First-principles data

Compound & Symmetry & System & Method & Remark & Result & observed \\
\hline
Ba$_{2}$Ag & No. 139 & - & GGA-PBEsol & - & density of states within about 0.2 eV of the Fermi level 0.934 states/eV per atom; mean Fermi velocity 3.870 10⁵ m/s; shear modulus (Hill average) 10.37 GPa; Young's modulus (Hill average) 25.95 GPa; elastic constant C11 37.21 GPa; elastic constant C12 10.05 GPa & - \\
Hf2ZnN & R-3m & - & mBEEF & - & density of states within about 0.2 eV of the Fermi level 0.378 states/eV per atom; mean Fermi velocity 4.583 10⁵ m/s & - \\
Zr$_{2}$VC$_{2}$N & No. 139 & - & GGA-PBEsol & - & density of states within about 0.2 eV of the Fermi level 0.542 states/eV per atom; spin polarisation near the Fermi level 14.03 %; shear modulus (Hill average) 172.0 GPa; Young's modulus (Hill average) 418.9 GPa; elastic constant C11 432.0 GPa; elastic constant C12 172.9 GPa & - \\
ScGe & No. 62 & - & GGA-PBEsol & - & density of states within about 0.2 eV of the Fermi level 0.466 states/eV per atom & - \\
TiPdNiAl & F-43m & - & AM05 & - & density of states within about 0.2 eV of the Fermi level 0.859 states/eV per atom; mean Fermi velocity 2.887 10⁵ m/s & - \\
RhCo5 & P4/mmm & on the lattice of RhCu5 & r²SCAN+rVV10 & - & density of states within about 0.2 eV of the Fermi level 0.785 states/eV per atom; spin polarisation near the Fermi level -59.20 %; largest spin moment on one atom 2.071 μB & - \\
Ga$_{2}$AlAsP$_{4}$ & No. 38 & - & r2SCAN meta-GGA & - & density of states within about 0.2 eV of the Fermi level 0.184 states/eV per atom & - \\
AuIn2 & Fm-3m & +1% biaxial strain in the (110) plane, other dimensions held & DFT-LDA & - & density of states within about 0.2 eV of the Fermi level 0.339 states/eV per atom; mean Fermi velocity 11.90 10⁵ m/s; energy relative to the unstrained cell 2.385 meV/atom; mean in-plane stress, positive in tension 1.680 GPa & - \\
PdAg & No. 59 & fixed AuAg cell & r2SCAN meta-GGA & - & density of states within about 0.2 eV of the Fermi level 0.557 states/eV per atom; mean Fermi velocity 4.017 10⁵ m/s & - \\
Pt$_{3}$Pd$_{5}$ & No. 166 & fixed Pt$_{3}$Ag$_{5}$ cell & HSE06 hybrid DFT & doubtful & density of states within about 0.2 eV of the Fermi level 1.568 states/eV per atom & - \\
IrAgCu$_{3}$ & No. 8 & (001) biaxial strain, ε$_{∥}$ = +3.6%, ε$_{⊥}$ = 0 & GGA-PBEsol & - & density of states within about 0.2 eV of the Fermi level 0.594 states/eV per atom; energy relative to the unstrained cell 44.50 meV/atom; mean in-plane stress, positive in tension 13.50 GPa & - \\
Ba$_{2}$In$_{6}$BiSb & No. 38 & - & vdW-DF2 & - & density of states within about 0.2 eV of the Fermi level 0.618 states/eV per atom & - \\
Fe$_{2}$Co$_{3}$Ge & No. 164 & uniaxial [0001] strain of -2% & WC & - & density of states within about 0.2 eV of the Fermi level 0.879 states/eV per atom; spin polarisation near the Fermi level -59.66 %; largest spin moment on one atom 2.770 μB & - \\
Sc$_{3}$GaO & No. 221 & - & vdW-DF3-opt2 & - & density of states within about 0.2 eV of the Fermi level 0.592 states/eV per atom & - \\
PtCd$_{3}$ & No. 47 & fixed PtAu$_{3}$ cell & GGA-PBEsol & - & density of states within about 0.2 eV of the Fermi level 0.274 states/eV per atom; mean Fermi velocity 10.63 10⁵ m/s; Drude plasma energy (mean over directions) 7.724 eV; resistivity times mean free path, ρλ (mean over directions) 10.20 10⁻¹⁶ Ω m² & - \\
Pt8Cu & I4/mmm & - & HSE06 hybrid DFT & - & density of states within about 0.2 eV of the Fermi level 0.689 states/eV per atom & - \\
SrGdO$_{4}$ & No. 8 & - & PBEsol+SOC & doubtful: the cells may be in different spin or electronic states, so their differences needn't come from the stated change & density of states within about 0.2 eV of the Fermi level 0.513 states/eV per atom & - \\
Pd$_{2}$Te & No. 194 & - & GGA-PBEsol & - & density of states within about 0.2 eV of the Fermi level 0.571 states/eV per atom & - \\
Ni5SiAs & P4/mmm & - & HSE06 hybrid DFT & - & density of states within about 0.2 eV of the Fermi level 0.389 states/eV per atom; shear modulus (Hill average) 71.02 GPa; Young's modulus (Hill average) 190.8 GPa; elastic constant C11 283.4 GPa; elastic constant C12 144.0 GPa; elastic constant C13 178.2 GPa & - \\
Zr$_{4}$CN$_{3}$ & No. 166 & +4.5% [0001]/[1$\bar{1}$00] shear strain & r2SCAN meta-GGA & - & density of states within about 0.2 eV of the Fermi level 0.289 states/eV per atom; energy relative to the unstrained cell 13.97 meV/atom; shear stress 8.053 GPa & - \\
Zr$_{3}$RhNi$_{2}$ & No. 123 & - & r2SCAN meta-GGA & - & density of states within about 0.2 eV of the Fermi level 1.007 states/eV per atom & - \\
NiAs-type CrTe & No. 194 & - & r²SCAN+SOC & - & density of states within about 0.2 eV of the Fermi level 0.368 states/eV per atom; largest spin moment on one atom 3.944 μB; largest orbital moment on one atom, in size 0.014 μB & ordered moment 2.45 μB (NiAs type, for Cr) \\
Hf$_{5}$Pt$_{3}$ & No. 115 & +3% [001] uniaxial strain, lateral dimensions fixed & optPBE-vdW & - & density of states within about 0.2 eV of the Fermi level 0.766 states/eV per atom; energy relative to the unstrained cell 15.68 meV/atom; uniaxial stress, positive in tension 8.321 GPa & - \\
Nb$_{3}$V$_{2}$Cr & No. 65 & - & rMS-RPBEl & - & density of states within about 0.2 eV of the Fermi level 1.527 states/eV per atom & - \\
AgCuSb & F-43m & -4.5% biaxial strain in the (001) plane, other dimensions held & r2SCAN meta-GGA & - & density of states within about 0.2 eV of the Fermi level 0.302 states/eV per atom; mean Fermi velocity 10.73 10⁵ m/s; energy relative to the unstrained cell 54.21 meV/atom; mean in-plane stress, positive in tension -11.33 GPa & - \\
TaCo$_{2}$Ni & No. 123 & - & r²SCAN+rVV10 & - & density of states within about 0.2 eV of the Fermi level 0.284 states/eV per atom; mean Fermi velocity 3.589 10⁵ m/s; spin polarisation near the Fermi level -84.88 %; largest spin moment on one atom 0.605 μB & - \\
V$_{3}$B$_{4}$ & No. 71 & +2% [100] uniaxial strain, lateral dimensions fixed & GGA-PBEsol & - & density of states within about 0.2 eV of the Fermi level 0.408 states/eV per atom; energy relative to the unstrained cell 6.621 meV/atom; uniaxial stress, positive in tension 12.47 GPa & - \\
Pd$_{3}$Se$_{2}$ & No. 155 & - & WC & - & density of states within about 0.2 eV of the Fermi level 0.395 states/eV per atom & - \\
NiCu4Sn & F-43m & - & WC & - & density of states within about 0.2 eV of the Fermi level 0.580 states/eV per atom & - \\
Mg$_{3}$Pt$_{2}$Au & No. 123 & biaxially strained by +1.5% in the (110) plane & r2SCAN meta-GGA & - & density of states within about 0.2 eV of the Fermi level 0.234 states/eV per atom; energy relative to the unstrained cell 3.584 meV/atom; mean in-plane stress, positive in tension 2.401 GPa & - \\
HfPdZn$_{4}$ & No. 191 & - & DFT-LDA & - & density of states within about 0.2 eV of the Fermi level 0.294 states/eV per atom & - \\
Y$_{2}$C electride & No. 166 & - & r2SCAN meta-GGA & - & density of states within about 0.2 eV of the Fermi level 0.760 states/eV per atom; mean Fermi velocity 2.258 10⁵ m/s & - \\